Simulation summary

Si(111)(2×2) + 2.6 I/nm², adsorbed on the bare adatom–rest-atom surface, surface area of 1.53 nm² per cell; r2SCAN+rVV10 (remark: a rebuilt layer, which a real surface needn't reach; from a provisional projection); mean I-Si ICOHP for added iodine bonded to 1 Si -5.26 eV; average covalent bond order ICOBI between I and Si for newly added I bonded to 1 Si 0.93